{"formula": "Zr3N", "sg": "P6322", "xc": "r2SCAN meta-GGA", "shear modulus [GPa]": 66, "Young's modulus [GPa]": 171}
{"formula": "HoMgNi", "sg": "P-62m", "xc": "GGA-PBEsol", "shear modulus [GPa]": 21, "Young's modulus [GPa]": 57}
{"formula": "SrCr2O4", "sg": "Pmmn", "xc": "r2SCAN meta-GGA", "shear modulus [GPa]": 62, "Young's modulus [GPa]": 162}
{"formula": "Ti2NbBi", "sg": "P4/mmm", "xc": "r2SCAN meta-GGA", "shear modulus [GPa]": 62, "Young's modulus [GPa]": 161}
{"formula": "Hf4CN3", "sg": "R-3m", "xc": "r²SCAN+rVV10", "shear modulus [GPa]": 184, "Young's modulus [GPa]": 452}
{"formula": "Ta2Mn2Mg2O9", "sg": "P-3c1, trigonal", "xc": "r2SCAN meta-GGA", "shear modulus [GPa]": 67, "Young's modulus [GPa]": 176}
{"formula": "barium hafnium sulfide", "sg": "Pnma, orthorhombic", "xc": "r²SCAN+rVV10", "shear modulus [GPa]": 39, "Young's modulus [GPa]": 102}
{"formula": "MoUO5", "sg": "Pcca, orthorhombic", "xc": "r²SCAN+U", "shear modulus [GPa]": 69, "Young's modulus [GPa]": 181}
{"formula": "tetragonal La2CoO4", "sg": "I4/mmm", "xc": "r²SCAN+U", "shear modulus [GPa]": 72, "Young's modulus [GPa]": 186}
{"formula": "Ta3Be2", "sg": "P4/mbm", "xc": "r2SCAN meta-GGA", "shear modulus [GPa]": 115}
{"formula": "Ir3Np2Ge", "sg": "P63/mmc, hexagonal", "xc": "r2SCAN meta-GGA", "shear modulus [GPa]": 81, "Young's modulus [GPa]": 210}
{"formula": "lithium calcium silicate", "sg": "I-42m, tetragonal", "xc": "r2SCAN meta-GGA", "shear modulus [GPa]": 60, "Young's modulus [GPa]": 151}